Simulation summary

GW (G0W0@PBE) predicts that BAl2N3 in #156 has a calculated smallest direct gap of 5.491 eV.
GGA-PBEsol gives VMnAs in #129 (biaxially strained by +1.5% in the (100) plane) (remark: doubtful: the cells may differ in a second way, such as a distortion that only some of them made, so their differences needn't come from the stated change) a density of states within about 0.2 eV of the Fermi level of 1.112 states/eV per atom, a spin polarisation near the Fermi level of 2.20 %, a largest spin moment on one atom of 2.317 μB, an energy relative to the unstrained cell of 0.784 meV/atom and a mean in-plane stress, positive in tension of 0.997 GPa.
GGA-PBE gives LiMoP2O8 in #14 a shortest distance from Mo to another atom of 1.889 Å.
GGA-PBE predicts that CoPd in P-6m2 has a volume of 13.4 Å³/atom.